When the etch step (*N)SiF3 + HF(g) → *NH + SiF4(g) (HF breaking the last Si-N back bond, with a neighbouring group of the surface as the proton's relay; once the site has reacted with 2 HF; the site also has a dative bond to *NH2) on (10-10) surface of β-Si3N4 terminated by NH2 (4.5 nm⁻²) and NH (4.5 nm⁻²) (1.32 nm² surface cell) is calculated with r2SCAN+rVV10, the length of the shorter of the two N-H bonds formed, in the product is 1.01 Å and the length of the longer of the two newly formed N-H bonds in the product is 1.02 Å.